First-principles data

| crystal | space group | system | theory | remark | result |
|---|---|---|---|---|---|
| HfSiC2 | Pmn21 | - | optB88-vdW | - | density of electronic states g(E) within roughly 0.2 eV on either side of the Fermi level 0.160 states/eV per atom |
| AgCsF2 | No. 166 | using the RbAgF2 cell parameters | DFT (r2SCAN) | - | computed band gap 3.3 eV |
| SnLa2MgO6 | No. 148 | - | HISS | - | volume 13 Å^3/atom |
| BiLa2O2 | No. 139 | (001) biaxial strain, ε = -1.6% | DFT (r2SCAN) | - | density of electronic states g(E) within roughly 0.2 eV on either side of the Fermi level 0.147 states/eV per atom; energy relative to the unstrained structure 5.349 meV per atom; mean biaxial stress (tension positive) -2.334 GPa |
| ordered In2SnSe0.5S0.5 | No. 82 | - | PET-OMAD-S (machine-learned potential) | - | ΔH_f -0.2 eV per atom |
| Sr2Ag2AsPO8 | Amm2 | +1% uniaxial strain along [010] | HSE06+BSE | - | binding energy of the lowest Q = 0 exciton 0.881 eV; n_BSE(589 nm) 1.864 |
| RhMo7 | No. 123 | - | LAK | - | density of electronic states g(E) within roughly 0.2 eV on either side of the Fermi level 0.992 states/eV per atom |
| RhMoTaTi | No. 216 | - | DFT (r2SCAN) | - | total EPC strength λ 0.177; 300 K electron mean free path 19.16 nm |
| Al2NP | No. 156 | - | hybrid DFT (HSE06) | doubtful: the gap is so narrow that the bands may be inverted | harmonic mean of the directional hole effective masses 0.410 m0 |
| GeS | No. 156 | - | optB86b-vdW | - | lowest ω_opt(Γ) (< 0 if imaginary) 226.5 cm^-1 |
| Zn4CdMgTe6 | No. 156 | - | DFT (LDA) | - | volume 29 Å^3/atom |
| PdMoTi | No. 129 | - | DFT (r2SCAN) | - | ρ 8.957 g/cm^3; average distance from each atom to its closest neighbor 2.634 angstrom; length of lattice vector a 3.161 angstrom; c 9.285 angstrom; mean Ti-site bond distance (CN = 14) 2.894 angstrom |